Computed values

Fd-3m YRh2(111) on Fd-3m LaRh2(111) / r2SCAN+rVV10 / work of separation per unit area 4.16 J/m^2 / shortest distance across the interface 2.66 Å / ΔΦ (YRh2 relative to LaRh2) -0.656 eV
B2 YAg (111) deposited on fcc Au (111) / r2SCAN+rVV10 / work of separation per unit area 3.18 J/m^2 / shortest distance across the interface 2.84 Å / ΔΦ (YAg relative to Au) -2.67 eV
γ-Sr2GeSe4 (100) deposited on orthorhombic GdAlO3 (001) / r2SCAN+rVV10 / work of separation per unit area 0.722 J/m^2 / shortest distance across the interface 2.45 Å / interface dipole (ID) -0.850 eV
cubic RbHgF3 (110) deposited on hexagonal MoTe2 (0001) / r2SCAN+rVV10 / work of separation per unit area 0.329 J/m^2 / shortest distance across the interface 2.95 Å / interface dipole (ID) 0.433 eV